DFT results

| formula | symmetry | system | functional | remark | result |
|---|---|---|---|---|---|
| BaTa6O16 | Amm2 | - | r2SCAN meta-GGA | has imaginary modes; without LO-TO splitting | top optical phonon 895 cm⁻¹ |
| YBS3 | P2_1/c, #14 | temperature: 600 K | r2SCAN meta-GGA | - | lattice thermal conductivity within one 100 nm grain (a) 1.0 W/(m K); lattice thermal conductivity within one 100 nm grain (b) 1.1 W/(m K); lattice thermal conductivity within one 100 nm grain (c) 1.2 W/(m K) |
| Cu3(PO4)F3 | R3, #146 | - | r2SCAN meta-GGA | - | highest phonon frequency 1058 cm-1; highest longitudinal phonon frequency at gamma 1058 cm-1; mean phonon frequency 374 cm-1; Debye temperature of the mean phonon frequency 717 K; widest phonon gap 209 cm-1; zero point energy 69.5 meV/atom |
| Cu3PtO6 | R3, #146 | - | r2SCAN meta-GGA | - | mean phonon frequency 354 cm-1; Debye temperature of the mean phonon frequency 679 K; widest phonon gap 0 cm-1; zero point energy 65.8 meV/atom; isochoric specific heat at 298 K 0.399 J/(g K) |